formula	space group	case	method	remark	result
otherwise clean Ge(001)-2×1	-	reaction CH3* + H* → CH4(g) (recombinative desorption) at neighbouring atoms of two dimers in one row (Ge-CH3 and Ge-H), 2.56 nm² cell	HSE06-D3(BJ)//r2SCAN+rVV10	not checked against measurements	ΔE_rxn (separated products) 0.61 eV; reaction energy ΔE before by-product desorption, products adsorbed 0.61 eV; desorption energy of the gaseous product 0.00 eV
theta-aluminum oxide	C2/m	H interstitial complexed with a vacant Al site (H_i–Va_Al), charge 0, spin 1, on the Al site with 4 O at a mean 1.77 Å, about C1 symmetry, nucleus: Al with 4 O at 1.75 to 1.80 Å, 3.4 Å from the atom with the most spin	HSE06	-	aluminum-27 nuclear quadrupole coupling eQV_zz/h -8.04 MHz; asymmetry parameter η 0.31; Voronoi spin population of the atom -0.003 electrons; PAW-sphere s spin population of the atom -0.002 electrons; p-orbital spin population in the atom's PAW sphere -0.003 electrons; atomic d spin population ρd (PAW sphere) 0.001 electrons